{"formula": "beta-gallium sesquioxide", "sg": "C2/m, monoclinic", "case": "Se incorporated on the O sublattice, at the 4i position with 3 Ga nearest neighbours at 1.91 Å on average", "xc": "r²SCAN", "remark": "this charge state isn't settled", "QTAIM charge of the Se atom with the defect in the +6 charge state [e]": 2.07, "QTAIM charge of the Se atom with the defect in the +4 charge state [e]": 1.01, "QTAIM charge of the Se atom with the defect in the +2 charge state [e]": -0.01, "QTAIM charge of the Se atom with the defect in the 0 charge state [e]": -0.87}
{"formula": "ferroelectric orthorhombic hafnium(IV) oxide", "case": "Se incorporated on the O sublattice, site 4a, local environment Hf: 3, O: 1, mean bond length at the site 2.21 Å", "xc": "r²SCAN", "remark": "may be far off, from a poor partition", "QTAIM charge of the Se atom with the defect in the +4 charge state [e]": 0.81, "QTAIM charge of the Se atom with the defect in the +2 charge state [e]": -0.08, "QTAIM charge of the Se atom with the defect in the 0 charge state [e]": -1.03}
{"formula": "wurtzite gallium mononitride", "case": "Se incorporated on the N sublattice", "xc": "r²SCAN", "QTAIM charge of the Se atom with the defect in the +1 charge state [e]": -0.91}
{"formula": "2H-moly disulfide", "sg": "P63/mmc, hexagonal", "case": "Se incorporated on the S sublattice", "xc": "r²SCAN+rVV10", "QTAIM charge of the Se atom with the defect in the 0 charge state [e]": -0.44}
{"formula": "rutile (titanium(IV) oxide)", "case": "Se incorporated on the O sublattice", "xc": "r²SCAN", "QTAIM charge of the Se atom with the defect in the +6 charge state [e]": 2.06, "QTAIM charge of the Se atom with the defect in the +4 charge state [e]": 1.19, "QTAIM charge of the Se atom with the defect in the 0 charge state [e]": -0.68}
{"formula": "alpha-aluminum(III) oxide", "case": "Se incorporated on the O sublattice", "xc": "r²SCAN", "remark": "this charge state isn't settled", "QTAIM charge of the Se atom with the defect in the +6 charge state [e]": 1.90, "QTAIM charge of the Se atom with the defect in the +5 charge state [e]": 1.48, "QTAIM charge of the Se atom with the defect in the +4 charge state [e]": 0.89, "QTAIM charge of the Se atom with the defect in the +1 charge state [e]": -1.03, "QTAIM charge of the Se atom with the defect in the 0 charge state [e]": -1.60}